Calculated properties

crystal	symmetry	system	functional	result
ordered Cs0.5K0.5AgO2	C2	(001)-plane biaxial strain: -1%	r²SCAN+D3(BJ)	lowest optical phonon frequency at Γ (imaginary shown as negative) 56.56 cm^-1; ε_∞ (isotropic average) 3.798; static refractive index n(0) averaged over directions 1.949
LuRuIn5 intermetallic	P4/mmm	-	HISS+SOC	cell volume per atom 22.1 Å^3/atom
AgAuN4Te2	P-1	uniaxial strain ∥ [010]: +1.5%, transverse dimensions constant	r²SCAN+D3(BJ)	E(ε) − E(0) 0.236 meV per atom; uniaxial stress (tension positive) 0.203 GPa
MgPb4Se3S2	Immm	-	r2SCAN	CBM effective mass 0.21 m0